When the elementary step CH3CH2CH2CH* + * → CH3CH2CH2C* + H* on Rh(100) is calculated with rev-vdW-DF2 (remark: not checked against measurements), the ΔE_rxn (species adsorbed separately) is -0.81 eV.

We ran TASK on r²SCAN geometries on Zn2SnO4 (P4122) doped with 1.5×10^21 cm^-3 Ti on Sn sites (12.5% substitution) (neutral dopants in a periodic supercell, undoped r2SCAN lattice parameters, without SOC) (remark: not checked against measurements; other states lie between the host-like edges) and found that its calculated occupied–unoccupied gap of the doped cell on the sampled k-grid is 3.001 eV.

We ran LC-ωPBE-D3(BJ)/SMD//B3LYP-D4 on the aqueous cleavage of the Ge-Si bond of GeH(OH)2-SiH3 (a cluster model of SiGe) by OH⁻ with N(CH3)4⁺ (3 further explicit waters, etchant at 1 mol/L, its parts already together, associative path) (remark: this method missed its lab check) and found that its ΔG_RC relative to isolated reactants (T = 25 °C) is 3.8 kJ/mol, its ΔG_TS1 vs. isolated reactants (Ge–O bond making plus 2 H transfers, T = 25 °C) is 34.3 kJ/mol, its G_rel of the 1st intermediate (adduct, T = 25 °C, referenced to separated reactants) is 15.1 kJ/mol, its Gibbs free energy of TS2 (Ge–Si bond cleavage) relative to the separated reactants at 25 °C is 87.9 kJ/mol, its Gibbs free energy of the second intermediate (bond cleaved, new group on the central atom) relative to the separated reactants at 25 °C is 83.6 kJ/mol and its TS3 free energy referenced to the free reactants (H transfer, 25 °C) is 82.9 kJ/mol.

When substitutional Be on the Ti site in amorphous Ti38B25N37 (mean value over the sites sampled) is calculated with PBEsol on r²SCAN geometries (remark: not checked against measurements; a learned potential made the glass), the substitutional formation energy referenced to bulk Be and bulk Ti is 1.97 eV.

When the recoil ejection of TiO2 from the surface of O-substituted TiN(100) (2.8 O per nm² on N sites), initially bare (outward kick normal to the surface on all of TiO2 including shared ligands, 3 Ti-N and 8 O-Ti bonds to the surface, Ti 0.22 Å below the highest atom, A = 0.71 nm², T = 0 K) is calculated with r2SCAN, the average Ti-N bond length to the surface before the kick is 2.02 angstrom, the average O-Ti bond length to the surface before the kick is 2.22 angstrom, the mean internal Ti-O bond length of the group before the kick is 2.19 angstrom, the initial net Bader charge of the group is -1.10 e, the net Bader charge of the kicked titanium atom prior to recoil is 1.74 e and the mean partial charge from Bader analysis on the nitrogen attached to it before momentum transfer is -1.76 e.

We ran HSE06 on a vacancy of O next to a vacancy of O in theta-Al2O3 [C2/m] (charge +1, spin 1/2, on the O site with 3 Al at a mean 1.83 Å and the O site with 3 Al at a mean 1.79 Å, about C1 symmetry, nucleus: Al with 5 O at 1.84 to 1.96 Å, 3.48 Å from the atom with the most spin) (remark: this charge is never the stable one; the isotropic part lacks core polarization) and found that its principal ²⁷Al hyperfine coupling of smallest magnitude is 59.7 MHz, its principal ²⁷Al hyperfine coupling of second-largest magnitude is 59.8 MHz and its principal ²⁷Al hyperfine coupling of largest magnitude is 81.6 MHz.

When the reaction HCO* → CH* + O* on Al-terminated NiAl(100) is calculated with r²SCAN+rVV10//rev-vdW-DF2 (remark: the same calculation in rev-vdW-DF2 missed its lab check), the forward activation barrier from the adsorbed reactant is 0.46 eV.

We ran r2SCAN on Co segregant at the N-terminated Mo(110)/TiN(111) coincidence interface (1 solute per 0.98 nm², 14:13 surface unit cell match, twist angle 0.8°, TiN strain 0.2% and -2.7%) (remark: this method missed its lab check; an idealized interface, with no sites tried inside the TiN; the fracture surfaces are metastable) and found that its change in Griffith work of interfacial separation per solute atom (Rice-Wang, negative if embrittling), solute on the molybdenum fracture surface is -0.66 eV and its ΔW_sep (solute on the Mo fracture surface) is -0.11 J/m^2.